Calculated properties

We ran DFT-r2SCAN on the (0001) facet of W$_{3}$CsBr$_{3}$Cl$_{4}$ [R3] and found that its surface energy is 0.1 J/m².